Computed values

compound; symmetry; system; functional; remark; ²⁹Si a_iso [MHz]; anisotropic ²⁹Si hyperfine constant b (A∥ = a + 2b) [MHz]
α-quartz silicon dioxide; P3221; phosphorus dopant on a silicon site, charge 0, spin 1/2, about C2 symmetry, nucleus: Si with 4 O at 1.60 to 1.62 Å, 4.5 Å from the atom with the most spin, mean of 2 alike; DD-PBE0 on HSE06 geometries; "this charge is never the stable one; the isotropic part lacks core polarization"; 0.61; -0.18
4H-carborundum; -; pair made of a silicon-site vacancy and the oxygen interstitial, 4H polytype, charge +1, spin 1/2, on the hexagonal site of Si, about Cs symmetry, nucleus: Si with 4 C at 1.87 to 1.90 Å, 4.57 Å from the atom with the most spin, mean of 2 alike; PBEsol on HSE06 geometries; "a lower, rearranged state exists; the isotropic part lacks core polarization"; -10.6; -1.30
elemental silicon (Si); -; pair made of substitutional tin and substitutional zinc, charge -1, spin 1/2, about C3v symmetry, nucleus: Si with 4 Si at 2.35 to 2.36 Å, 3.91 Å from the atom with the most spin, mean of 3 alike; hybrid DFT (HSE06); the isotropic part lacks core polarization; -15.4; -3.72
beta-Si3N4; P63/m; B on Si's site next to a vacancy of N, charge +1, spin 1/2, on the N site with 3 Si at a mean 1.73 Å, about Cs symmetry, nucleus: Si with 3 N at 1.69 to 1.70 Å, with the most spin, mean of 2 alike; hybrid DFT (HSE06); "this charge is never the stable one; the isotropic part lacks core polarization"; -214; -24.5